First-principles data

compound  space group  method  magnetic moment [μB/atom]
Y2Pt3Ge  P63/mmc  r2SCAN  0.00
SrAl₂O₄  Pc  r2SCAN  0.00
AuSiP  P2₁3  r2SCAN  0.00
CdIn2O4  P4122  r2SCAN  0.00
TaAuAl  P4122  r2SCAN  0.00
Mn₃Fe₈AlS₁₆  P4̄m2  r2SCAN  0.86
Mg(BH₄)₂  P4̄n2  r²SCAN+rVV10  0.00
MnGaSi  P4/nmm  r2SCAN  0.75